DFT results

A Be substitutional on Al next to an As vacancy in B3 AlAs (charge +2, atom: Be with 3 As at 2.21 Å, part of the defect) was studied in r2SCAN ΔSCF (remark: such values missed their lab check, which had only other elements; one k-point can split like atoms by about 0.3 eV; functionals differ on Be's initial-state shifts; less sure, as charge may have moved towards the hole), where its final-state contribution to the Be 1s core-level shift relative to Be on the Al site in charge state -1 equals 0.23 eV.